Simulation summary

amorphous HfO2 with 6.7 OH/nm², reaction O-H* + Hf(NMe2)4 → O-Hf(NMe2)3* + HNMe2 (Hf(NMe2)4 = tetrakis(dimethylamido)hafnium) at a full inhibitor layer of phenylphosphonic acid (bound by PhPO3H2 + OH* → PC6H5O3* + H* + H2O; 3.3 per nm²), 1.19 nm² cell, gas at 10 Pa | transition-state theory on ωB97M-V//r2SCAN+rVV10 (remark: not checked against measurements; a lower path may exist; one patch of a glass that a learned potential made; with estimated vibrations) | log10 of the rate constant of the reaction from the adsorbed state in s⁻¹ (250 °C): -15.2